First-principles data

ScNi2Ge2 in I4/mmm by SevenNet-0 (machine-learned potential) (remark: without LO-TO splitting) → ω<sub>max</sub>(Γ) 262 cm^-1
monoclinic CsPdBr<sub>3</sub> in #12, (100) plane strained biaxially by +1.5% by r2SCAN+D3(BJ)-ATM (remark: without LO-TO splitting) → ω<sub>max</sub>(Γ) 259 cm^-1
cubic MgYAuCu in #216 by PET-OMat-S (machine-learned potential) (remark: without LO-TO splitting) → ω<sub>max</sub>(Γ) 210 cm^-1
hexagonal Os<sub>2</sub>B<sub>3</sub> in #194 by GGA-PBEsol (remark: without LO-TO splitting) → ω<sub>max</sub>(Γ) 751 cm^-1